Computed values

formula  case  functional  remark  kinetic isotope effect for diffusion, D$_H$/D$_D$, at 100 °C  kinetic isotope effect for diffusion, D$_H$/D$_D$, at 200 °C  kinetic isotope effect for diffusion, D$_H$/D$_D$, at 300 °C
interstitial H in amorphous InGaZnO4  168-atom sample no. 5  r2SCAN + transition-state theory  a learned potential made the glass; not checked against measurements  2.1  1.7  1.5